{"formula": "hexagonal SiS2", "sg": "P63/mmc, #194", "xc": "RPA@r2SCAN", "ΔE relative to P6322 [meV per atom]": 264.9}